compound & case & functional & remark & result \\
\hline
silicon-rich hydrogenated amorphous silicon nitride (SiN:H) with 13% H (modelled as Si52N56H16) & reaction Si-H + H2O → Si-OH + H2 of one molecule with one Si-H bond, at one 1.49 Å bond picked for a low transition state and for a low product, with the attacked Si bonded to 2 H and 2 N, and the leaving H to 1 Si & PBE0-D3(BJ) on r2SCAN+rVV10 geometries & the same calculation in r2SCAN+rVV10 missed its lab check on reaction energies; the glass is a bond-switching model & reaction energy (from the free gas and the empty glass, with the by-product removed to the gas, negative if favourable) -1.21 eV \\
antipolar o-ZrO2 (Pbca) with 12.5% of cation sites occupied by Y and 12.5% by Ta & zero external stress, random alloy modelled by one Zr24Y4Ta4O64 SQS & r2SCAN & not checked against measurements & energy relative to the polar Pca21 phase -7.7 meV per formula unit \\
CH2C(CH)NC(CH3)NC(CH2)CH2* → CH2C(CH2)NC(CH3)NCCH2* + CH* on Ni-terminated δ-Ni2Si(100) (b < a < c) & - & rev-vdW-DF2 & this method missed its lab check & activation barrier from the adsorbed reactant 1.44 eV \\
free-standing ZrO2 slab (parent phase: polar orthorhombic Pca21, orientation: (011), cation layers: 8) & 1 by 2 cell, polar axis c, positive face gains 3 F⁻ and negative face has as many O swapped out for F per 76 Å² cell & PBEsol on r2SCAN+rVV10 geometries & not checked against measurements; includes the effect of the field from its faces' net charge; it may have no barrier to the lower form; rough, as the bare film leaves this phase; only metastable & energy change from the bare film (per pair of charges put on the faces, taking up HF and giving off H2O, negative if favorable) -1.784 eV \\